Computed values

Within DFT (r2SCAN), trigonal BaCaZn2Si2 (P-3m1) is found to have a DOS at the Fermi level of 0.19 per eV per atom.
orthorhombic La3Au2Zn9 (Immm) was studied in DFT (r2SCAN), where its average partial charge on lanthanum by Bader partitioning equals 1.42 e, its average partial charge on gold by Bader partitioning equals -1.03 e and its average partial charge on zinc by Bader partitioning equals -0.24 e.
Within r2SCAN+rVV10 shifted to the HSE06 gap, tetragonal Rb2MgSnSe4 (I-42m) is found to have a photon energy hν at the 1 per micron onset of direct absorption of 2.98 eV, a calculated onset energy in excess of the band gap Eg of 0.03 eV, a photon energy hν at the 10 per micron onset of direct absorption of 3.38 eV, a 589 nm absorption coefficient due to k-conserving transitions of 0.00 per μm and an ideal solar cell efficiency η (thickness L = 0.5 μm, direct absorption) of 4.7 %.
cubic Mg2ZrIr (F-43m) was studied in DFT (r2SCAN), where its net spin moment equals 0.08 μ_B/atom.